Simulation summary

HSE06 + spin-orbit coupling run on monoclinic Sr₃B₂S₆ (space group C2/c, monoclinic), free carriers (electrons) finished: (S²σ/τ)_max at room temperature = 12 ×10¹⁰ W/(m K² s), (S²σ/τ)_max at T = 600 K = 20 ×10¹⁰ W/(m K² s), (S²σ/τ)_max at T = 900 K = 25 ×10¹⁰ W/(m K² s)